First-principles data

bare RuAl(110), ordered monolayer of the alkyne C8H6 (R-C≡CH → RCC* + ½ H2, R = phenyl), 3.19 molecules per nm², 2 per cell by rev-vdW-DF2 (remark: r2SCAN+rVV10's magnetism here may be an artefact) -> mean number of surface anchoring bonds 3.5 per molecule, average C–Ru bond length (molecule–surface) 2.04 Å, adsorbate carbon to surface aluminum bond length 2.29 Å
4H-SiC(0001), with one OH on each top Si atom, ordered monolayer of the silanetriol C7H10O3Si (O-H* + R-Si(OH)3 → O-Si(OH)2R* + H2O, R = benzyl), 3.49 molecules per square nanometre, with 2 in the computational cell by rev-vdW-DF2 (remark: on the hexagonally stacked one of this polytype's two terraces; the silanes aren't cross-linked) -> mean number of surface anchoring bonds 1 per molecule, average Si–O bond length (molecule–surface) 1.65 Å
bare Pt(111) surface, ordered monolayer of the phosphonic acid C6H2F5O3P (R-PO(OH)2 → RPO3H* + ½ H2, R = pentafluorophenyl), 3.75 molecules per square nanometre, with 2 in the computational cell by rev-vdW-DF2 (remark: includes a rearrangement of the surface) -> mean number of surface anchoring bonds 2 per molecule, average O–Pt bond length (molecule–surface) 2.22 Å
bare Rh(111) surface, ordered monolayer of the sulfonic acid C6H6O3S (R-SO3H → RSO3* + ½ H2, R = phenyl), 3.22 molecules per square nanometre, with 1 in the computational cell by rev-vdW-DF2 -> mean number of surface anchoring bonds 3 per molecule, average O–Rh bond length (molecule–surface) 2.21 Å
bare Al(111) surface, ordered monolayer of the thiol C2H6S (R-SH → RS* + ½ H2, R = ethyl), 4.15 molecules per square nanometre, with 2 in the computational cell by rev-vdW-DF2 -> mean number of surface anchoring bonds 2 per molecule, average S–Al bond length (molecule–surface) 2.44 Å